Calculations on CsBiSe<sub>2</sub> in R3m, rhombohedral with DFT (PBEsol) (remark: doubtful) yield an average ε<sub>∞</sub> of 9.271 and a long-wavelength index of refraction (isotropic average) of 3.045.

Calculations on Cs<sub>2</sub>TeCl<sub>4</sub>Br<sub>2</sub> in I4/mmm, tetragonal with DFT (PBEsol) yield an average ε<sub>∞</sub> of 3.655, a long-wavelength index of refraction (isotropic average) of 1.912 and an optical birefringence (extraordinary minus ordinary) of 0.098.

With DFT (PBEsol), we obtain for Lu<sub>4</sub>N<sub>2</sub>S<sub>2</sub>Se in C2/m, monoclinic an average ε<sub>∞</sub> of 7.264 and a long-wavelength index of refraction (isotropic average) of 2.695.

With DFT-LDA, we obtain for CaZrO3 in R-3c (on the lattice of SrZrO3) an average ε<sub>∞</sub> of 4.684, a long-wavelength index of refraction (isotropic average) of 2.164 and an optical birefringence (extraordinary minus ordinary) of -0.044. Experimentally, unstrained CaZrO3 (orthorhombic perovskite, Pnma) has a refractive index of 2.06 (at 589 nm, greatest principal value).